DFT results

[HISS] cubic In2O3, (Zn_{In}–H_{i}) defect complex, 6-coordinate In site, mean In–O bond length 2.19 Å, spin-only moments 1 μB (charge +1) and 0 μB (charge 0), charge 0 in a higher-lying local minimum (remark: such values missed their lab check): lattice relaxation energy in charge state +1, starting from the relaxed structure of charge state 0 = 1.09 eV, mean number of phonons emitted (Huang–Rhys factor) on relaxing in charge state +1 from the charge 0 geometry = 35, effective harmonic phonon energy of the q = +1 potential energy curve in the +1/0 configuration coordinate diagram = 27 meV, lattice relaxation energy in charge state 0, starting from the relaxed structure of charge state +1 = 1.36 eV, mean number of phonons emitted (Huang–Rhys factor) on relaxing in charge state 0 from the charge +1 geometry = 41, effective harmonic phonon energy of the q = 0 potential energy curve in the +1/0 configuration coordinate diagram = 30 meV
[DD-r2SCAN] 4H-SiC, (Cl_{C}–C_{i}) defect complex, h configuration on the C sublattice, M(q = +1) = 0 μ_B, M(q = 0) = 1 μ_B, with the q = +1 state metastable (remark: it has rearranged away from the named sites; such values missed their lab check): lattice relaxation energy in charge state +1, starting from the relaxed structure of charge state 0 = 0.53 eV, mean number of phonons emitted (Huang–Rhys factor) on relaxing in charge state +1 from the charge 0 geometry = 8.2, effective harmonic phonon energy of the q = +1 potential energy curve in the +1/0 configuration coordinate diagram = 59 meV, lattice relaxation energy in charge state 0, starting from the relaxed structure of charge state +1 = 0.53 eV, mean number of phonons emitted (Huang–Rhys factor) on relaxing in charge state 0 from the charge +1 geometry = 8.0, effective harmonic phonon energy of the q = 0 potential energy curve in the +1/0 configuration coordinate diagram = 62 meV
[DD-r2SCAN] c-Si, (Sb_{Si}–Si_{i}) defect complex, total spin moment of 1 μB in the +2 charge state and 0 μB in the +1 charge state (remark: it has rearranged away from the named sites; the pair isn't bound at some charges; such values missed their lab check): lattice relaxation energy in charge state +2, starting from the relaxed structure of charge state +1 = 0.19 eV, mean number of phonons emitted (Huang–Rhys factor) on relaxing in charge state +2 from the charge +1 geometry = 9.6, effective harmonic phonon energy of the q = +2 potential energy curve in the +2/+1 configuration coordinate diagram = 20 meV, lattice relaxation energy in charge state +1, starting from the relaxed structure of charge state +2 = 0.16 eV, mean number of phonons emitted (Huang–Rhys factor) on relaxing in charge state +1 from the charge +2 geometry = 9.0, effective harmonic phonon energy of the q = +1 potential energy curve in the +2/+1 configuration coordinate diagram = 18 meV
[DFT-r2SCAN] rutile tin dioxide, Re dopant on a Sn site, net magnetization 1 μB (q = +2), 2 μB (q = +1) (remark: such values missed their lab check): lattice relaxation energy in charge state +2, starting from the relaxed structure of charge state +1 = 0.74 eV, mean number of phonons emitted (Huang–Rhys factor) on relaxing in charge state +2 from the charge +1 geometry = 13, effective harmonic phonon energy of the q = +2 potential energy curve in the +2/+1 configuration coordinate diagram = 49 meV, lattice relaxation energy in charge state +1, starting from the relaxed structure of charge state +2 = 0.73 eV, mean number of phonons emitted (Huang–Rhys factor) on relaxing in charge state +1 from the charge +2 geometry = 13, effective harmonic phonon energy of the q = +1 potential energy curve in the +2/+1 configuration coordinate diagram = 48 meV
[DFT-HSE06] cubic BAs (F-43m), Cu on B's site, net spin 1 μB at charge -1 and 0 μB at charge -2 (remark: such values missed their lab check): lattice relaxation energy in charge state -1, starting from the relaxed structure of charge state -2 = 0.11 eV, mean number of phonons emitted (Huang–Rhys factor) on relaxing in charge state -1 from the charge -2 geometry = 4.7, effective harmonic phonon energy of the q = -1 potential energy curve in the -1/-2 configuration coordinate diagram = 23 meV, lattice relaxation energy in charge state -2, starting from the relaxed structure of charge state -1 = 0.11 eV, mean number of phonons emitted (Huang–Rhys factor) on relaxing in charge state -2 from the charge -1 geometry = 4.7, effective harmonic phonon energy of the q = -2 potential energy curve in the -1/-2 configuration coordinate diagram = 23 meV
[HISS] sapphire (Al2O3), (F_{O}–H_{i}) defect complex, spin-polarized, total moment 1 μB at charge state -1 and 0 μB at charge state -2, not the lowest-energy structure but a metastable one at charge state -1 (remark: one charge is never the lowest (negative U); it has rearranged away from the named sites; such values missed their lab check): lattice relaxation energy in charge state -1, starting from the relaxed structure of charge state -2 = 2.31 eV, mean number of phonons emitted (Huang–Rhys factor) on relaxing in charge state -1 from the charge -2 geometry = 57, effective harmonic phonon energy of the q = -1 potential energy curve in the -1/-2 configuration coordinate diagram = 36 meV, lattice relaxation energy in charge state -2, starting from the relaxed structure of charge state -1 = 2.27 eV, mean number of phonons emitted (Huang–Rhys factor) on relaxing in charge state -2 from the charge -1 geometry = 47, effective harmonic phonon energy of the q = -2 potential energy curve in the -1/-2 configuration coordinate diagram = 43 meV
[DFT-HSE06] diamond (C), (B_{C}–V_{C}) defect complex, total spin moment of 1 μB in the 0 charge state and 2 μB in the -1 charge state (remark: such values missed their lab check): lattice relaxation energy in charge state 0, starting from the relaxed structure of charge state -1 = 0.15 eV, mean number of phonons emitted (Huang–Rhys factor) on relaxing in charge state 0 from the charge -1 geometry = 2.2, effective harmonic phonon energy of the q = 0 potential energy curve in the 0/-1 configuration coordinate diagram = 69 meV, lattice relaxation energy in charge state -1, starting from the relaxed structure of charge state 0 = 0.15 eV, mean number of phonons emitted (Huang–Rhys factor) on relaxing in charge state -1 from the charge 0 geometry = 2.2, effective harmonic phonon energy of the q = -1 potential energy curve in the 0/-1 configuration coordinate diagram = 68 meV
[DFT-r2SCAN] cubic Sc2O3 (Ia-3), F on O's site, net spin 1 μB at charge 0 and 0 μB at charge -1 (remark: one charge would lose its carrier to a band; such values missed their lab check): lattice relaxation energy in charge state 0, starting from the relaxed structure of charge state -1 = 0.85 eV, mean number of phonons emitted (Huang–Rhys factor) on relaxing in charge state 0 from the charge -1 geometry = 18, effective harmonic phonon energy of the q = 0 potential energy curve in the 0/-1 configuration coordinate diagram = 40 meV, effective harmonic phonon energy of the q = -1 potential energy curve in the 0/-1 configuration coordinate diagram = 37 meV, photoluminescence linewidth at 0 K for recombination of a valence-band hole with the defect in charge state -1 = 0.53 eV
[DFT-HSE06] Ge-I, (V_{Ge}–F_{i}) defect complex, total spin moment of 2 μB in the -1 charge state and 1 μB in the -2 charge state (remark: the spin is unsure; a lower electronic state was found; such values missed their lab check): lattice relaxation energy in charge state -1, starting from the relaxed structure of charge state -2 = 0.15 eV, mean number of phonons emitted (Huang–Rhys factor) on relaxing in charge state -1 from the charge -2 geometry = 15, effective harmonic phonon energy of the q = -1 potential energy curve in the -1/-2 configuration coordinate diagram = 10 meV, effective harmonic phonon energy of the q = -2 potential energy curve in the -1/-2 configuration coordinate diagram = 11 meV, photoluminescence linewidth at 0 K for recombination of a valence-band hole with the defect in charge state -2 = 0.08 eV
[DD-r2SCAN] zinc-blende GaAs (F-43m), Si on As's site next to a vacancy of As, net spin 1 μB at charge +1 and 0 μB at charge 0 (remark: one charge is never the lowest (negative U); from an extrapolated curve; such values missed their lab check): lattice relaxation energy in charge state +1, starting from the relaxed structure of charge state 0 = 0.72 eV
[DFT-r2SCAN] w-AlN, (Zn_{Al}–H_{i}) defect complex, spin-polarized, total moment 0 μB at charge state 0 and 1 μB at charge state -1, not the lowest-energy structure but a metastable one at charge state 0 (remark: one charge is never the lowest (negative U); such values missed their lab check): lattice relaxation energy in charge state 0, starting from the relaxed structure of charge state -1 = 3.94 eV
[DFT-r2SCAN] α-quartz SiO2 (P3221), Zr on Si's site next to a vacancy of O, net spin 0 μB at charge 0 and 1 μB at charge -1 (remark: such values missed their lab check): lattice relaxation energy in charge state 0, starting from the relaxed structure of charge state -1 = 1.04 eV, mean number of phonons emitted (Huang–Rhys factor) on relaxing in charge state 0 from the charge -1 geometry = 24, effective harmonic phonon energy of the q = 0 potential energy curve in the 0/-1 configuration coordinate diagram = 33 meV, lattice relaxation energy in charge state -1, starting from the relaxed structure of charge state 0 = 1.01 eV, mean number of phonons emitted (Huang–Rhys factor) on relaxing in charge state -1 from the charge 0 geometry = 23, effective harmonic phonon energy of the q = -1 potential energy curve in the 0/-1 configuration coordinate diagram = 33 meV
[DD-r2SCAN] rhombohedral LaAlO3 (R-3c), Sn on Al's site, net spin 1 μB at charge 0 and 0 μB at charge -1 (remark: one charge is never the lowest (negative U); such values missed their lab check): lattice relaxation energy in charge state 0, starting from the relaxed structure of charge state -1 = 1.52 eV, mean number of phonons emitted (Huang–Rhys factor) on relaxing in charge state 0 from the charge -1 geometry = 46, effective harmonic phonon energy of the q = 0 potential energy curve in the 0/-1 configuration coordinate diagram = 29 meV, effective harmonic phonon energy of the q = -1 potential energy curve in the 0/-1 configuration coordinate diagram = 34 meV, photoluminescence linewidth at 0 K for recombination of a valence-band hole with the defect in charge state -1 = 0.59 eV
[HISS] hafnium zirconium oxide (HfZrO4) (Pc, no. 7), Au_{Hf} center, total spin moment of 1 μB in the -2 charge state and 0 μB in the -3 charge state (remark: it has rearranged away from the named sites; such values missed their lab check): lattice relaxation energy in charge state -2, starting from the relaxed structure of charge state -3 = 1.92 eV, lattice relaxation energy in charge state -3, starting from the relaxed structure of charge state -2 = 1.52 eV
[r2SCAN with HSE06 band edges] zinc-blende GeSi, Ir_{Si} center (remark: unreliable, as a larger cell changes the relaxation energy greatly): reorganization energy for electron capture by the q = +1 defect = 0.15 eV, average vibrational quantum for electron capture by a centre of charge +1 = 28 meV
[HISS] HfSiO4 (I41/amd), vanadium (V, which isn't a vacancy) on Hf's site, net spin 1 μB at charge 0 and 2 μB at charge -1 (remark: such values missed their lab check): lattice relaxation energy in charge state 0, starting from the relaxed structure of charge state -1 = 1.19 eV, mean number of phonons emitted (Huang–Rhys factor) on relaxing in charge state 0 from the charge -1 geometry = 25, effective harmonic phonon energy of the q = 0 potential energy curve in the 0/-1 configuration coordinate diagram = 41 meV, lattice relaxation energy in charge state -1, starting from the relaxed structure of charge state 0 = 1.43 eV, mean number of phonons emitted (Huang–Rhys factor) on relaxing in charge state -1 from the charge 0 geometry = 34, effective harmonic phonon energy of the q = -1 potential energy curve in the 0/-1 configuration coordinate diagram = 36 meV